Computed values

Q: What does HSE06-D3(BJ)//r2SCAN+rVV10 give for the reaction O-H* + Ti(C5Me5)(OMe)3 → O-Ti(OMe)3* + C5Me5H (first ligand exchange) on hydroxylated α-cristobalite SiO₂(101) (single silanols, 4.9 OH/nm²) (computational cell spanning 1.63 nm^2)?
A: The calculated gap of the thin slab with its surface states (before the step) is 7.75 eV, the highest occupied level of the slab (before the step, relative to vacuum) is -9.20 eV, the lowest unoccupied level of the slab (before the step, relative to vacuum) is -1.44 eV, the calculated gap of the thin slab with its surface states (at the transition state) is 4.18 eV, the calculated gap of the thin slab with its surface states (after the step, with any gaseous product gone) is 5.95 eV and the highest occupied level of the slab (after the step, with any gaseous product gone, relative to vacuum) is -8.03 eV.

Q: What does r2SCAN+rVV10 give for the etch step (*Ge)3Ge(OH) + H2O(g) + NH3(g) → (*Ge)2Ge(OH)2 + *GeH + NH3(g) (H2O breaking the Ge-Ge back bond, with NH3 as the proton's relay) on slab of Ge(111) whose top-layer atoms are each capped with one H (lateral cell size: 1.25 nm²) (remark: its k-points omit Γ, so the gap may be too wide)?
A: The calculated gap of the thin slab with its surface states (before the step) is 1.48 eV, the calculated gap of the thin slab with its surface states (at the transition state) is 1.43 eV and the calculated gap of the thin slab with its surface states (after the step, with any gaseous product gone) is 1.55 eV.

Q: What does HSE06-D3(BJ)//r2SCAN+rVV10 give for the etch step COF2(g) → COF (on 1 Ge and 1 Si) + F (on 1 Si) (COF2 breaking its C-F bond) on bare p(2×2)-reconstructed Si₀.₅Ge₀.₅(100) with buckled dimers (lateral cell size: 1.22 nm²) (remark: its k-points omit Γ, so the gap may be too wide; one random arrangement of the alloy; the saddle covers only a later part of the step)?
A: The calculated gap of the thin slab with its surface states (at the transition state) is 1.04 eV.

Task: estimate the HSE06-D3(BJ)//r2SCAN+rVV10 result for the reaction O-Al(iBu)2* + H2O → O-Al(iBu)(OH)* + isobutane (co-reactant's ligand exchange; following O-H* + Al(iBu)3 → O-Al(iBu)2* + isobutane; the grafted Al is bonded to one O and one OH of the surface) on hydroxylated α-Al₂O₃(0001) slab carrying 15.3 bridging OH groups per square nanometre (computational cell spanning 1.37 nm^2).
Answer: calculated gap of the thin slab with its surface states (before the step) 4.54 eV, highest occupied level of the slab (before the step, relative to vacuum) -5.69 eV, lowest unoccupied level of the slab (before the step, relative to vacuum) -1.15 eV, calculated gap of the thin slab with its surface states (at the transition state) 4.39 eV, calculated gap of the thin slab with its surface states (after the step, with any gaseous product gone) 5.22 eV and highest occupied level of the slab (after the step, with any gaseous product gone, relative to vacuum) -6.17 eV

Q: What does HSE06-D3(BJ)//r2SCAN+rVV10 give for the etch step (*N)2Si(OH)2 + H2O(g) + H2O(g) → (*N)Si(OH)3 + *NH + H2O(g) (H2O breaking the Si-N back bond, with a second H2O as the proton's relay; once the site has reacted with 1 H2O; the site also has a dative bond to *NH2) on β-Si₃N₄(0001) (OH: 6.0 nm⁻², NH: 6.0 nm⁻²) (lateral cell size: 1.50 nm²) (remark: one edge is a state of the slab's back; the saddle covers only part of the step; the surface is metastable, as it has a lower form)?
A: The calculated gap of the thin slab with its surface states (at the transition state) is 5.01 eV.